DFT results

## CuBiSCl2 (Cmcm), (100) surface, 4.0 Å film
DFT-PBE results
specific surface energy: 0.08 J/m²